| Compound | Symmetry | Case | Functional | Result |
|---|---|---|---|---|
| ordered CoGe₀.₂₅Si₀.₇₅ | P2₁ | pressure: 10 GPa | DFT (r2SCAN) | mean density of states in a window of roughly ±0.4 eV centred on E_F 0.307 states/eV per atom |
| CoRhAl₂ | Imm2 | - | DFT-PBE | mass per unit volume 7.100 g/cm^3; average nearest-neighbor distance 2.496 Å; a-axis length 4.147 Å; lattice constant b 5.878 Å; c lattice constant 12.42 Å; mean first-shell distance at the Rh site 2.637 Å |